Q: What does DFT (PBEsol) give for BaCa2RuFe2O9 in P3m1?
A: The N(E) within ~0.4 eV of E_F is 0.414 states/eV per atom, the spin polarization around the Fermi energy is 21.11 %, the highest Γ-point phonon frequency of the simulation cell is 656.5 cm-1 and the maximum local spin moment is 2.835 Bohr magnetons.

Q: What does HSE06 hybrid DFT give for the (001) surface plane of PdNi2Sn4 in C2/m (5.1 Å film)?
A: The electron work function is 4.41 eV.

Q: What does DFT (PBEsol) give for an atomically thin sheet of In2SeS?
A: The ionisation energy is 6.17 eV.

Q: What does r2SCAN meta-GGA give for the (10-10) surface of NbW2 in P-3m1 (7.8 Å film)?
A: The specific surface energy is 3.40 J/m^2.

Task: estimate the vdW-DF2 result for the (11-20) surface plane of Sr2Ag6Sn in P-3m1 (11.9 Å film).
Answer: N(E) within ~0.2 eV of E_F 0.407 states/eV per atom

Q: What does DFT (PBEsol) give for Au replacing Zn (site 3 of 5) in Ba2AgZn7 in P-4m2 (1 in 28)?
A: The N(E) within ~0.4 eV of E_F is 0.612 states/eV per atom.

Task: estimate the r2SCAN+SOC result for TaRu3 in P63/mmc.
Answer: N(E) within ~0.4 eV of E_F 1.077 states/eV per atom

Task: estimate the LAK result for Sn2Ge5C in Pm.
Answer: calculated energy band gap 0.00 eV

Task: estimate the DFT (PBEsol) result for W replacing Ti in Ti6N in C2/m (1 in 24).
Answer: substitution energy E_sub 0.64 eV

Q: What does DFT-LDA give for a neutral P-on-Al antisite (site 1 of 2) in Ga3Al3PAs5 in Pmm2 (24-atom cell)?
A: The calculated HOMO-LUMO gap is 0.000 eV.

Task: estimate the r2SCAN+rVV10 result for an atomically thin sheet of WReS4 in Pmmn (1 layer).
Answer: ⟨d_NN⟩ 2.385 Å, thickness between the outermost atoms 3.246 Å, a 3.139 Å and lattice parameter b 5.521 Å

Q: What does DFT (PBEsol) give for Mg4Ag5Bi in P4/mmm (remark: without LO-TO splitting)?
A: The highest Γ-point phonon frequency is 258 cm-1.